First-principles data

crystal	symmetry	system	functional	result
HgInCl	I4/mmm, #139	Pb atom occupying an In lattice site (PbIn), 1 in every 10 substituted	HSE06	density of electronic states g(E) within roughly 0.4 eV on either side of the Fermi level 0.162 states/eV per atom
Mg$_{15}$Rh$_3$Cu$_2$Hg	C2/m, #12	-	SOGGA	density of electronic states g(E) within roughly 0.4 eV on either side of the Fermi level 0.423 states/eV per atom; ΔH$_{mix}$ relative to Mg$_5$RhCu (P4/mmm) and Mg$_5$RhHg (P4/mmm) 1.861 meV atom⁻¹
Ti4SnPN2	P-6m2	Nb substituting for Ti (site 2 of 2), 1 in 16	r²SCAN+rVV10	density of electronic states g(E) within roughly 0.4 eV on either side of the Fermi level 0.514 states/eV per atom
CrRh$_7$	Fm$\bar{3}$m, #225	neutral Rh vacancy (VRh) (next to 2 Cr and 10 Rh), periodic cell with 32 atoms	PBEsol	density of electronic states g(E) within roughly 0.4 eV on either side of the Fermi level 1.180 states/eV per atom; spin polarization near E$_F$ 14.35 %; net spin magnetic moment per cell 6.962 μ_B; highest spin magnetic moment among all atomic sites 2.311 μ_B